Computed values

With r2SCAN, we obtain for rhombohedral Al4As4Bi3In3 [R3m, rhombohedral] an a-axis lattice constant of 4.341 Å, a cell length c of 74.85 Å, a mass density of 5.623 g cm⁻³, a nearest-neighbor distance averaged over all atoms of 2.596 Å, a shortest In–X distance (X in the first shell) of 2.649 Å and a largest In–ligand distance in the first coordination shell of 2.921 Å.